DFT results

crystal, space group, theory, me* [m0]
Na2TcH9, "P-62m, No. 189", DFT-r2SCAN, 2.90
Tb2CuGe4O12, P-1, DFT-r2SCAN, 29.00
V2O2(CN2), "P-3m1, No. 164", DFT-r2SCAN, 3.20
Tl2MnTi2Se6, "C2/m, No. 12", r2SCAN+rVV10, 1.10
LiMnO(AsO4), P-1, r2SCAN+U, 4.00
NaAuI2, "R-3m, No. 166", r2SCAN+rVV10, 0.37
Cs2NaMnF6, I4/mmm, r2SCAN+U, 6.40
Zr2Br3Cl3, "P-62m, No. 189", r2SCAN+rVV10, 2.20
Ba4SnF10, "I4/m, No. 87", DFT-r2SCAN, 1.30
KNaMoBr6, "P-31c, No. 163", r2SCAN+U+rVV10, 1.70
La3MnGaSe7, P63, r2SCAN+rVV10, 4.20
SmTb2YN4, P2/m, DFT-r2SCAN, 0.18
Ba4PSe2Cl, "P2/m, No. 10", r2SCAN+rVV10, 0.44
DyFeO3, Pnma, r2SCAN+U, 3.70
NaYGeO4, Pnma, DFT-r2SCAN, 0.46
Cs2Mg(SeO4)2·6H2O Tutton's salt, -, DFT-r2SCAN, 0.63
Ca3H5Cl, Cmcm, DFT-r2SCAN, 1.10
Ge2Se3S, Cm, r2SCAN+rVV10, 0.53
InTi4Te8, R3m, r2SCAN+rVV10, 1.00
C4H10N2O2, "Pnma, No. 62", r2SCAN+rVV10, 2.60
ZnSiO3, "Pbca, No. 61", DFT-r2SCAN, 0.43
BaCuCrF7, "Cc, No. 9", r2SCAN+U, 14.00
BaZnP14, Pnma, DFT-r2SCAN, 0.89
MgHgZn2Se4, "I-42m, No. 121", r2SCAN+rVV10, 0.14